DFT results

Task: estimate the MACE-MPA-0 (machine-learned potential) result for In4PAs3 (space group I-42m).
Answer: bulk modulus K 57 GPa

Task: estimate the PET-OMAD-S (machine-learned potential) result for rock-salt SnS (space group Fm-3m).
Answer: bulk modulus K 62 GPa
As measured, SnS (alpha) has a bulk modulus of 36.6 GPa.

Task: estimate the MACE-MPA-0 (machine-learned potential) result for GaBAsSb (space group Pmm2) (remark: doubtful: it relaxed to a cell whose proportions differ from the given one's by over 8%).
Answer: bulk modulus K 72 GPa

Q: What does MACE-MPA-0 (machine-learned potential) give for ZnCdMg2O4 (space group R-3m)?
A: The bulk modulus K is 146 GPa.

Task: estimate the GFN1-xTB (tight binding) result for ReMo3Se8 (space group Pmm2) (remark: doubtful: it relaxed to a cell whose proportions differ from the given one's by over 8%).
Answer: bulk modulus K 42 GPa

Task: estimate the MACE-MPA-0 (machine-learned potential) result for Ta4NBr (space group P4mm).
Answer: bulk modulus K 81 GPa

Q: What does EAM (force field) give for Al3NiCu (space group P3m1)?
A: The bulk modulus K is 88 GPa.

Q: What does MACE-MPA-0 (machine-learned potential) give for Mg7Nb (space group Fm-3m)?
A: The bulk modulus K is 49 GPa.

Task: estimate the PET-OMat-S (machine-learned potential) result for Y4InN5 (space group Immm).
Answer: bulk modulus K 149 GPa

Q: What does PET-OMat-S (machine-learned potential) give for AlInSc2N4 (space group Cmmm)?
A: The bulk modulus K is 193 GPa.

Q: What does GFN1-xTB (tight binding) give for SnSi2 (space group P3m1)?
A: The bulk modulus K is 67 GPa.

Task: estimate the PET-MAD-S 1.6 (machine-learned potential) result for AlGaInSb3 (space group Cm).
Answer: bulk modulus K 47 GPa

Task: estimate the PET-MAD-S 1.6 (machine-learned potential) result for PbLiAs (space group P42/mmc).
Answer: bulk modulus K 35 GPa

Q: What does GFN1-xTB (tight binding) give for SnGe2Si2 (space group R3m)?
A: The bulk modulus K is 68 GPa.

Task: estimate the PET-OMat-S (machine-learned potential) result for Al3Ga3P2As4 (space group Cm).
Answer: bulk modulus K 68 GPa

Q: What does MACE-MPA-0 (machine-learned potential) give for CuPt-ordered Ga2PAs (on the lattice of Al2PAs)?
A: The bulk modulus K is 79 GPa.

Q: What does MEAM (force field) give for CoNi2Mn (space group P3m1)?
A: The bulk modulus K is 182 GPa.

Task: estimate the r2SCAN meta-GGA result for Al3P2As (space group P3m1).
Answer: bulk modulus K 85 GPa

Q: What does EAM (force field) give for Pd3Au5 (space group I4/mmm)?
A: The bulk modulus K is 176 GPa.

Q: What does MACE-MPA-0 (machine-learned potential) give for Pt4MoNbSi6 (space group Pm)?
A: The bulk modulus K is 184 GPa.

Task: estimate the MACE-MPA-0 (machine-learned potential) result for Zn2MnMg3O6 (space group P3m1) (remark: not the ground state).
Answer: bulk modulus K 122 GPa

Task: estimate the SevenNet-0 (machine-learned potential) result for MoCr3O8 (space group Cmmm).
Answer: bulk modulus K 164 GPa

Task: estimate the GGA-PBEsol result for ZnSnTe2 (space group Cm).
Answer: bulk modulus K 46 GPa

Q: What does GFN1-xTB (tight binding) give for NbW3S8 (space group P-6m2)?
A: The bulk modulus K is 60 GPa.

Q: What does revPBE give for Al (space group Fm-3m)?
A: The bulk modulus K is 77 GPa.
As measured, Al (Fm-3m) has a bulk modulus of 70 GPa (approximate).

Task: estimate the SevenNet-l3i5 (machine-learned potential) result for Hf3NbN4 (space group Pm-3m).
Answer: bulk modulus K 271 GPa

Task: estimate the PET-MAD-S 1.6 (machine-learned potential) result for Al2AsSb (space group P3m1).
Answer: bulk modulus K 59 GPa

Q: What does r2SCAN meta-GGA give for CsO3Cl (space group R3m)?
A: The bulk modulus K is 18 GPa.

Q: What does PBE+D3 give for GaBP2 (space group R3m)?
A: The bulk modulus K is 107 GPa.

Task: estimate the GGA-PBE result for Li2NaKSe2 (space group P4mm).
Answer: bulk modulus K 24 GPa

Task: estimate the GGA-PBE result for HfWC2 (space group P4/mmm).
Answer: bulk modulus K 301 GPa

Task: estimate the GGA-PBEsol result for delafossite AgScO2.
Answer: bulk modulus K 137 GPa